DFT results

Nb₅Sn [No. 65]; r²SCAN; density 8.714 g/cm³; mean distance to the nearest neighbour 2.845 Å; lattice constant a 4.624 Å; lattice constant b 13.79 Å; lattice constant c 3.485 Å; mean distance from the Nb site to its first shell of neighbours 3.051 Å
B20 nickel monosilicide [No. 198], -1.2% [001] uniaxial strain; r²SCAN; density of states within about 0.2 eV of the Fermi level 0.303 states/eV per atom; energy relative to the unstrained cell 0.492 meV/atom; uniaxial stress, positive in tension -0.932 GPa
LaYRu₂Ge₂Si₄ [No. 38]; GAM; volume 17.3 Å³/atom
strontium yttrium niobate [No. 12]; r²SCAN (remark: doubtful); electron effective mass 0.84 m_e